DFT results

NbVN$_{2}$ [Ama2, no. 40] was studied in MACE-MPA-0 (machine-learned potential), where its ΔH$_{f}$ equals -0.98 eV atom⁻¹.

Within GGA-PBEsol, ordered In$_{0.5}$Ga$_{0.5}$S [I222, no. 23] is found to have a ΔH$_{f}$ of -0.46 eV atom⁻¹.

Within r2SCAN meta-GGA, Ca$_{3}$VCAs$_{2}$ [P$\bar{6}$m2, no. 187] is found to have a ΔH$_{f}$ of -0.45 eV atom⁻¹.

YNbO$_{4}$ (yttrium niobate) [P2/c, no. 13] was studied in WC, where its ΔH$_{f}$ equals -3.32 eV atom⁻¹.

SnMgO$_{2}$ [P4mm, no. 99] was studied in DFT-LDA, where its ΔH$_{f}$ equals -1.82 eV atom⁻¹.

TiTaAlC [P-6m2] was studied in MACE-MPA-0 (machine-learned potential), where its ΔH$_{f}$ equals -0.67 eV atom⁻¹.

Within GGA-PBE, Zn2Sc3AlO8 [R-3m] (remark: doubtful: it includes the strain energy of another functional's geometry) is found to have a ΔH$_{f}$ of -2.81 eV atom⁻¹.

Within GGA-PBEsol, NaSbO3 [Pm-3m] is found to have a ΔH$_{f}$ of -1.47 eV atom⁻¹.